DFT results

When KNaH4N2 (space group Pm) (at 1.5 GPa) is calculated with DFT (r2SCAN), the calculated Eg is 2.56 eV.
We ran r²SCAN+rVV10 on rhombohedral Al4C2Sn (space group R3m, rhombohedral) and found that its calculated Eg is 0.00 eV.